First-principles data

orthorhombic Cs2SnBrI3 (Immm) / r2SCAN+D3(BJ) / computed direct gap Eg,dir 1.106 eV
wurtzite indium arsenide, Si_In defect, substituted fraction x = 1/18 / r2SCAN (remark: doubtful) / energy of substitution 1.3 eV
SnPb7S2Se2Te4 (I4mm) / PBEsol / atomic volume 30 Å³/atom
ZrNi4In (F-43m), Sn substituting for In, 25% Sn / OFR2 / N(E) within ~0.4 eV of EF 0.855 states/eV per atom
Hf4Zr2S3 (P-1) / HSE06 / formation energy -1.2 eV/atom
monoclinic Ni3AlAg2Cu9 (Cm) / HSE06 (remark: doubtful: it includes the strain energy of another functional's geometry) / formation energy 0.0 eV/atom
Cu2InFeSe4 (I-42m) / HSE06 / maximum spin magnetic moment on a single atom 3.816 μB
orthorhombic cadmium diarsenide (CdAs2) (Pna21), v_As× defect (site 1 of 2), Cd-rich limit, 24-atom supercell / r2SCAN / defect formation energy 1.7 eV
CoPd5 (Cmmm), (100) surface, 5.7 Å film / HSE06 / E_vac − EF 4.9 eV
tetragonal SrPd2GeP (I4mm), P_Pd× defect, 25-atom supercell / SG4 / N(E) within ~0.4 eV of EF 0.412 states/eV per atom
trigonal HgZn7S4Te4 (P3m1) / r2SCAN / cell length a 4.100 Å / cell length c 27.14 Å
tetragonal AgHg2TlS4 (I-42m), Bi_Hg defect, dopant: Bi, 12.5% / r2SCAN / cell length a 5.966 Å / cell length c 11.91 Å / average bond length at the dopant site (4 nearest neighbors) 2.717 Å / volume change per atom 2.432 %
monoclinic Hf2RuSi2 (C2/m), v_Hf× defect (16-fold site), 30-atom supercell / PBEsol / N(E) within ~0.4 eV of EF 0.526 states/eV per atom
tetragonal Si7C3 (I-4m2), v_Si× defect (site 2 of 4), 50-atom supercell / HSE06 / N(E) within ~0.4 eV of EF 0.029 states/eV per atom
CoNi2Zn (I4/mmm), (100) surface, 3.5 Å film / HSE12 (remark: doubtful: it includes the strain energy of another functional's geometry) / surface formation energy 1.3 J/m^2
cubic LiTi3Co8Si4 (Pm-3m) / PBEsol (remark: doubtful) / N(E) within ~0.4 eV of EF 0.527 states/eV per atom
cubic calcium metasilicate perovskite, Ti_Ca defect, substituted fraction x = 1/8 / PBEsol / energy of substitution 4.5 eV
monoclinic HfTiS2Se2 (P2/m) / r2SCAN+D3(BJ) / atomic volume 22 Å³/atom
Al7P6As (Imm2), neutral P vacancy (site 1 of 3), 28-atom cell, from the pure elements / PBEsol+D3(BJ) (remark: doubtful: it includes the strain energy of another functional's geometry) / defect formation energy 4.0 eV
monoclinic InTeS(001) slab (P21/c), slab thickness = 13.2 Å / PBEsol / E_vac − E_VBM 5.3 eV
rhombohedral Hf2TaNbC4 (R-3m), v_Hf× defect, supercell size: 32 atoms, reference: pure elements / PBEsol / defect formation energy 6.9 eV
orthorhombic nickel bismuthide (NiBi) (Cmcm), (100) face, slab thickness = 5.5 Å / r2SCAN / surface formation energy 0.8 J/m^2
monoclinic Mg2Ge2P3Sb (C2) / PBEsol / shear sound speed (polycrystalline) 2.692 km s⁻¹ / elastic Debye temperature θD 311.4 K
Sr3Ga2O6 (I4/mmm), (101) surface, 3.8 Å film / MS1 (remark: doubtful: it includes the strain energy of another functional's geometry) / surface formation energy 0.8 J/m^2